- La2IrAu3Ga4 intermetallic in C222, #21, substitutional silver impurity at the gold site (5-fold site), 1-in-9 replacement: r²SCAN mean density of states in a window of roughly ±0.4 eV centred on EF 0.531 states/eV per atom
- C2CaF6O6S2 in R-3, #148, 2D sheet, 2-layer: r2SCAN+D3(BJ) ionization energy 8.30 eV
- Y2Au2Pb intermetallic in P42/mnm, #136, (100) facet, thickness t = 15.9 Å: r²SCAN mean density of states in a window of roughly ±0.4 eV centred on EF 0.526 states/eV per atom
- Pt2Se5TeZr in Cm, #8, 2D sheet, 1 layer thick: r2SCAN+D3(BJ) (remark: doubtful) electron affinity 4.49 eV
- Pd4NiIn5 in P4/mmm, (110) surface, 6.8 Å film: LDA mean density of states in a window of roughly ±0.2 eV centred on EF 0.539 states/eV per atom
- BaNiCu2 intermetallic in R3m, #160, (11-20) facet, thickness t = 10.4 Å: LDA mean density of states in a window of roughly ±0.2 eV centred on EF 0.547 states/eV per atom
- HfCoAl2 intermetallic in P4/mmm, #123: r2SCAN+rVV10 mean density of states in a window of roughly ±0.4 eV centred on EF 0.508 states/eV per atom, DOS spin polarization near EF -14.44 %, largest on-site spin moment 0.855 μB
- Zr6MoRh intermetallic in I4/mmm, #139, (100) facet, thickness t = 9.3 Å: r²SCAN WF 3.95 eV
- Ga3AlP3Sb in R3m: PBEsol (remark: without LO-TO splitting) ω_max(Γ) 426 cm⁻¹
- Y6Ru5Ag intermetallic in Immm, #71, (001) facet, thickness t = 21.5 Å: WC calculated Eg 0.00 eV
- rubidium mercury bromide RbHgBr3 in C2/m, #12, (001) facet, thickness t = 10.2 Å: MS0 electron affinity 3.64 eV
- S2Se2V5 in C2/m, #12: r2SCAN+rVV10+SOC mean density of states in a window of roughly ±0.4 eV centred on EF 0.647 states/eV per atom